{"compound": "amorphous indium gallium zinc oxide with an atomic ratio of In:Ga:Zn = 1:1:4", "system": "Ga atom (bonded to 4 O; to 5 O without the defect; 1.90 Å from the defect) at an O vacancy (charge +2; the missing O was bonded to 1 In, 1 Ga and 1 Zn; nearest metals Ga at 1.9 Å, In at 2.1 Å, Zn at 2.3 Å, Zn at 3.2 Å and Zn at 3.3 Å)", "method": "HSE06 on r²SCAN geometries", "remark": "such values missed their lab check; a learned potential made the glass; includes a lasting rearrangement of the glass", "quadrupole coupling C_Q of ⁷¹Ga [MHz]": -11.5}
{"compound": "polar Pca2₁ phase of Hf0.5Zr0.5O2 with 6.25 cat.% Al and compensating vacancies on 1.56% of O sites", "system": "film constrained in plane to the (001) net of the polar phase, biaxially strained by 0%, own lowest-energy orientation, alloy modeled by one Hf15Zr15Al2O63 SQS", "method": "DFT (LDA)", "remark": "not checked against measurements", "energy relative to the polar Pca21 film [meV per formula unit]": 0.0}
{"compound": "a shorted capacitor of tetragonal (P4mm) PbTiO3 (001) between SrO-ended SrNbO3(001) electrodes", "system": "17 cation planes thick, ending in TiO2, cubic perovskite SrNbO3 strained to fit the film, abrupt single-domain model", "method": "r²SCAN+rVV10", "remark": "not checked against measurements; sensitive to the k-mesh; carriers spilled into the film in r2SCAN+rVV10, so barriers and fields reflect a pinned band edge, not the interface", "out-of-plane electric field in the film (negative if it opposes the polarization) [MV/cm]": -1.6}
{"compound": "amorphous InGaZnO4", "system": "O atom (bonded to 2 In and 1 Ga; to 2 In and 2 Ga without the defect; 3.30 Å from the defect) at an O vacancy holding one H (charge -1; as H on metal; the missing O was bonded to 1 Ga and 3 Zn; nearest metals Zn at 1.8 Å, Zn at 1.9 Å, Zn at 2.0 Å, Ga at 3.0 Å and In at 3.3 Å)", "method": "LAK on r²SCAN geometries", "remark": "such values missed their lab check; a learned potential made the glass; it may ionize in a larger cell; metals trap two of the electrons, and in HSE06 such forms are almost never as stable as charge +1", "quadrupole coupling C_Q of ¹⁷O [MHz]": 4.12}
{"compound": "CH2CHCHCH adsorbed on Ru(10-15)", "method": "RPBE//rev-vdW-DF2", "remark": "the same calculation in rev-vdW-DF2 missed its lab check", "formation energy (against CH4(g) and H2(g)) [eV]": 4.23}
{"compound": "polar Pca2₁ phase of ZrO2 with 6.25 cat.% Gd and compensating vacancies on 1.56% of O sites", "system": "zero stress, single Zr30Gd2O63 SQS, single domain, axis 1 ∥ long axis, axis 3 ∥ P (fluorite reference)", "method": "r²SCAN+rVV10", "clamped-ion piezoelectric constant e33 [C/m²]": 0.61, "internal-strain part of the piezoelectric constant e33 [C/m²]": -1.83, "clamped-ion elastic constant C33 [GPa]": 421}
{"compound": "free-standing (0001) film of 8 cation layers cut from layered hexagonal (P63/mmc) ZnO", "system": "indexed with a = 3.4 Å, b = 3.4 Å, c = 4.4 Å, no adsorbates", "method": "r²SCAN+rVV10", "remark": "this method missed its lab check", "change from the bulk in the spacing between cation layers 1 and 2 (counted from the surface, mean of both faces) [%]": -2.2, "change from the bulk in the spacing between cation layers 2 and 3 (counted from the surface, mean of both faces) [%]": 0.6, "change from the bulk in the spacing between cation layers 3 and 4 (counted from the surface, mean of both faces) [%]": -0.1, "change from the bulk in the spacing between cation layers 4 and 5 (counted from the surface, mean of both faces) [%]": 0.2}
{"compound": "the gas-phase dissociation pyrazine⁻ → C4H3N2⁻ (SMILES [c]1cnccn1) + H", "method": "ωB97M-V//ωB97X-D3(BJ)", "remark": "not checked against measurements; more diffuse functions might bind the anion more; the ion is at best metastable", "dissociation energy at 0 K [eV]": 3.33}
{"compound": "bcc Mo(110) / L12 Al3Zr(111) junction", "system": "layers bottom-up, 12:3 surface cells, max. strain 2.9%, close-packed directions parallel", "method": "DFT-PBEsol", "remark": "the same calculation in r2SCAN missed its lab check; an idealized interface", "work of adhesion (between the lower Mo and the upper Al3Zr) [J/m²]": 3.89}
{"compound": "non-crystalline In-Zn oxide of metal composition In:Zn = 1:3", "system": "O atom (neighbours In at 2.15 Å (which has 5 O), In at 2.21 Å (5 O), In at 2.23 Å (6 O), In at 2.24 Å (6 O); 3.13 Å from the defect) at an O vacancy (charge +1; the missing O was bonded to 2 In and 2 Zn; nearest metals Zn at 1.8 Å, In at 2.1 Å, Zn at 2.2 Å, In at 2.9 Å and Zn at 3.0 Å)", "method": "LAK on r²SCAN geometries", "remark": "a learned potential made the glass; it may ionize in a larger cell; this form is never the stable one in HSE06", "net s spin on the atom (in its PAW sphere) [electrons]": 0.006, "net p spin on the atom (in its PAW sphere) [electrons]": 0.055}
{"compound": "tetragonal Ru2Al3", "space_group": "I4/mmm", "system": "hop of a host Al atom into an adjacent Al vacancy, 2.77 Å hop from Wyckoff site 2a to Wyckoff site 4e on the Al sublattice, jump vector (0, 0, -0.19) in fractional coordinates", "method": "LAK + a wind-force scattering model", "remark": "the same calculation in r2SCAN missed its lab check; its sign is often wrong in transition metals", "electron-wind coefficient K, the wind's effective charge times the resistivity (negative if pushed along the electron flow) (current along the jump) [μΩ cm]": -105}
{"compound": "interstitial H at the Σ9 (221)[1-10] symmetric tilt grain boundary in CsCl-type RuAl", "system": "1 solute atom per 0.80 nm²", "method": "DFT-PBEsol", "remark": "not checked against measurements", "segregation energy from an interstitial site in bulk RuAl (negative if bound) (most stable site) [eV]": -0.43}
{"compound": "amorphous indium gallium zinc oxide with an atomic ratio of In:Ga:Zn = 2:1:1", "system": "O atom (bonded to 1 In, 2 Ga and 1 Zn at 1.87 to 2.32 Å), quenched, defect-free, sample ID 7", "method": "DFT (r2SCAN)", "remark": "such values missed their lab check; a learned potential made the glass", "quadrupole coupling C_Q of ¹⁷O [MHz]": 2.96, "field-gradient asymmetry η": 0.68}
{"compound": "hydroxylated anatase TiO2(001), with 4.7 terminal OH per nm²", "system": "surface O atom (bonded to Mo of the adsorbate; 3.0 Å above the adsorbate-free surface's top heavy atom) beside reacted MoF6 (split into F5MoO (with O from the slab, on Ti) and F (on Ti)), coverage 0.78 per nm²", "method": "r²SCAN on r²SCAN+rVV10 geometries", "remark": "the real surface's full reconstruction is left out; other products may be lower", "Bader charge of O (ground state) [e]": -0.67}
{"compound": "single Al atom on unsupported 1H-phase TaS2 monolayer with one Ta atom removed", "method": "RPBE on rev-vdW-DF2 geometries", "remark": "not checked against measurements; leaving the opening costs more", "barrier to pass through the sheet from where it lands [eV]": 0.01, "barrier to pass through the sheet from its deepest site [eV]": 0.04}
{"compound": "bare W(110)", "system": "reaction Mo(NtBu)2(NMe2)2 → Mo(NtBu)2(NMe2)* + NMe2* (Mo(NtBu)2(NMe2)2 = bis(tert-butylimido)bis(dimethylamido)molybdenum) at a full inhibitor layer of ethanol (bound by EtOH → C2H5O* + ½ H2; 6.7 per nm²), 1.48 nm² cell, gas at 10 Pa", "method": "transition-state theory on r²SCAN+rVV10", "remark": "not checked against measurements; a higher saddle may lie on the way; a product has no bond to the surface, and might desorb; an unconfirmed saddle; the inhibitors move aside, over an unknown barrier; with estimated vibrations", "log10 of the net rate per site in s⁻¹, ignoring competing reactions (150 °C)": -46.1, "log10 of the net rate per site in s⁻¹, ignoring competing reactions (250 °C)": -38.6, "log10 of the net rate per site in s⁻¹, ignoring competing reactions (350 °C)": -33.4}